HSE06+D3(BJ) run on 1T-niobium(IV) sulfide (P-3m1), Ru_Nb center, sublattice concentration 1/9 finished: substitution energy = 1.35 eV
BLYP run on TaFe2Al (P4/mmm), Pb_Al center, sublattice concentration 1/8 (remark: doubtful: it includes the strain energy of another functional's geometry) finished: substitution energy = 3.73 eV
LAK run on HfSi2 (C2/c), Pd substituting for Si (next to 4 Hf and 4 Si), 1 in 20 (remark: doubtful: it includes the strain energy of another functional's geometry) finished: substitution energy = -0.43 eV
r²SCAN+SOC run on Zr3O (P6322), Pd_Zr center, sublattice concentration 1/18 finished: substitution energy = 0.51 eV